{"formula": "TiTaCo2Ge2", "sg": "No. 99", "xc": "PBEsol", "bulk modulus [GPa]": 198}
{"formula": "PtAl5", "sg": "No. 164", "xc": "PET-OMat-S (machine-learned potential)", "bulk modulus [GPa]": 91}
{"formula": "MgGeAs2", "sg": "No. 33", "xc": "PET-OMat-S (machine-learned potential)", "bulk modulus [GPa]": 51}
{"formula": "TaBS", "sg": "No. 166", "xc": "rVV10", "bulk modulus [GPa]": 85}
{"formula": "BaSBr", "sg": "No. 71", "xc": "PBEsol", "bulk modulus [GPa]": 25}
{"formula": "BaSrMg2SeS3", "sg": "No. 25", "xc": "PET-OMat-S (machine-learned potential)", "bulk modulus [GPa]": 47}
{"formula": "Tl3TeBr", "sg": "No. 12", "xc": "rVV10", "bulk modulus [GPa]": 22}
{"formula": "La2GaSi3", "sg": "No. 25", "xc": "PBEsol", "bulk modulus [GPa]": 84}